Calculated properties

vanadium molybdenum nitride V$_3$MoN$_2$ in P3m1 | DFT (r2SCAN) | K$_0$ 261 GPa
scandium monoantimonide in P6$_3$/mmc | DFT (r2SCAN) | K$_0$ 70 GPa; vs lab value: ScSb (Fm-3m): bulk modulus 58 GPa
Hg2ZnSTe2 in I-4m2 | PET-MAD-S 1.6 (machine-learned potential) | K$_0$ 47 GPa
PtCo$_4$Pd intermetallic in P3m1 | EAM (force field) | K$_0$ 203 GPa
ordered KBr$_{0.5}$I$_{0.5}$ in P4/mmm | PET-OMat-S (machine-learned potential) | K$_0$ 12 GPa
HfCrPd$_6$ intermetallic in P4/mmm | MACE-MPA-0 (machine-learned potential) | K$_0$ 161 GPa
francium silver chloride Fr$_2$AgCl$_6$ in Fm$\bar{3}$m | PET-MAD-S 1.6 (machine-learned potential) | K$_0$ 26 GPa
Ti$_4$CoHg$_3$ intermetallic in P4/mmm | PET-OMat-S (machine-learned potential) (remark: doubtful: it relaxed to a cell whose proportions differ from the given one's by over 8%) | K$_0$ 110 GPa
N$_5$Sb$_3$ in C2/c | PET-MAD-S 1.6 (machine-learned potential) | K$_0$ 66 GPa
ordered Hf$_{0.75}$Ti$_{0.25}$Se$_2$ in R$\bar{3}$m, on the lattice of Hf3TiS8 | r²SCAN+D3(BJ) | K$_0$ 70 GPa
MgO$_7$Pb$_2$Si$_2$ in P$\bar{4}$2$_1$m | DFT (r2SCAN) | K$_0$ 81 GPa
IrCuS4 in P2/m | PET-MAD-S 1.6 (machine-learned potential) | K$_0$ 64 GPa
Br$_2$CsH in I4/mcm | DFT (r2SCAN) | K$_0$ 11 GPa
ordered In$_{0.5}$Al$_{0.5}$S in Cm, on the lattice of InAlSe2 | DFT (PBEsol) | K$_0$ 8 GPa
L12 ZrAl3 in Pm-3m | SevenNet-l3i5 (machine-learned potential) | K$_0$ 102 GPa
Mg$_2$ZnAl intermetallic in P4mm | PET-OMat-S (machine-learned potential) | K$_0$ 45 GPa